First-principles data

SevenNet-l3i5 (machine-learned potential) run on tetragonal GaAlIn2Pd12 (I4/mmm, #139) (remark: without LO-TO splitting) finished: highest zone-center phonon = 229 cm-1
PET-OMat-S (machine-learned potential) run on Hf3NbN (Pm-3m) (remark: without LO-TO splitting) finished: highest zone-center phonon = 517 cm-1
PET-MAD-S 1.6 (machine-learned potential) run on orthorhombic Ga6AsBi5 (C222, #21) (remark: without LO-TO splitting) finished: highest zone-center phonon = 223 cm-1
GGA-PBEsol run on tetragonal ZrHf3O8 (I-42m, #121), -1% biaxial strain in the (001) plane (remark: without LO-TO splitting) finished: highest zone-center phonon = 716 cm-1
PET-OMAD-S (machine-learned potential) run on Cs3TaSe4 (I-42m) (remark: without LO-TO splitting) finished: highest zone-center phonon = 273 cm-1
GGA-PBEsol run on tetragonal NiCr4Ta5 (P4/mmm, #123) (remark: without LO-TO splitting) finished: highest zone-center phonon = 294 cm-1
vdW-DF-cx run on rhombohedral PdNa2I6 (R-3, #148) (remark: without LO-TO splitting) finished: highest zone-center phonon = 191 cm-1
EAM (force field) run on cubic Ag3Pt (Pm-3m, #221) (remark: without LO-TO splitting) finished: highest zone-center phonon = 193 cm-1